Computed values

With r2SCAN meta-GGA, we obtain for a neutral Y antisite on the Rh site (site 2 of 3) in La2YRh4Sb3 [P-4m2] (supercell size: 30 atoms) a mean outward shift of the defect site's first shell of neighbours of 0.216 Å and a largest shift of a host atom of 0.246 Å.

Calculations on a neutral Mn vacancy (site 2 of 2) in Mn6IrCo [P-6m2] (supercell size: 24 atoms) with r2SCAN meta-GGA yield a mean outward shift of the defect site's first shell of neighbours of -0.021 Å and a largest shift of a host atom of 0.090 Å.

With r2SCAN meta-GGA, we obtain for a neutral Pd vacancy (6-fold site) in Pd7InSb2As2 [C2/m] (supercell size: 48 atoms) a mean outward shift of the defect site's first shell of neighbours of -0.024 Å and a largest shift of a host atom of 0.285 Å.

With r2SCAN meta-GGA, we obtain for a neutral Zr-on-Ta antisite (site 3 of 5) in Zr3Ta5C8 [Cm] (48-atom cell) a mean outward shift of the defect site's first shell of neighbours of 0.051 Å and a largest shift of a host atom of 0.056 Å.

With DFT (PBEsol), we obtain for a neutral O vacancy in GdSnO [P4/nmm] (supercell size: 24 atoms) a mean outward shift of the defect site's first shell of neighbours of 0.110 Å and a largest shift of a host atom of 0.113 Å.

Calculations on a neutral Hg vacancy in BeCdHgS3 [P3m1] (24-atom cell) with r2SCAN meta-GGA yield a mean outward shift of the defect site's first shell of neighbours of -0.234 Å and a largest shift of a host atom of 0.263 Å.

With r2SCAN meta-GGA, we obtain for a neutral Mo antisite on the Zr site in ZrMo2N3 [P63/mcm] (supercell size: 36 atoms) a mean outward shift of the defect site's first shell of neighbours of -0.021 Å and a largest shift of a host atom of 0.119 Å.

Calculations on a neutral Nb vacancy in TaNb4Ga3 [C2/c] (32-atom cell) with r2SCAN meta-GGA yield a mean outward shift of the defect site's first shell of neighbours of -0.004 Å and a largest shift of a host atom of 0.101 Å.

With r2SCAN meta-GGA, we obtain for a neutral Rb vacancy in rubidium metaarsenite [Pbcm] (supercell size: 32 atoms) a mean outward shift of the defect site's first shell of neighbours of 0.118 Å and a largest shift of a host atom of 0.458 Å.

Calculations on a neutral Y antisite on the In site in Y8CoIn3 [P63mc] (supercell size: 24 atoms) with r2SCAN meta-GGA yield a mean outward shift of the defect site's first shell of neighbours of 0.031 Å and a largest shift of a host atom of 0.140 Å.

Calculations on a neutral N-on-C antisite in Hf2Zr2CN3 [R-3m] (32-atom cell) with r2SCAN meta-GGA yield a mean outward shift of the defect site's first shell of neighbours of 0.009 Å and a largest shift of a host atom of 0.025 Å.

Calculations on a neutral In antisite on the As site (site 4 of 7) in In5Ga2As7 [P1] (supercell size: 28 atoms) with r2SCAN meta-GGA yield a mean outward shift of the defect site's first shell of neighbours of 0.123 Å and a largest shift of a host atom of 0.190 Å.